Q: What does LAK on r2SCAN geometries give for an O atom (bonded to 1 In, 1 Ga and 1 Zn at 1.92 to 2.08 Å) in amorphous InGaZnO4 cooled from the melt at 270 K/ps (quenched, defect-free, sample ID 8) (remark: such values missed their lab check; a learned potential made the glass)?
A: The ¹⁷O QCC (C_Q) is 3.74 MHz.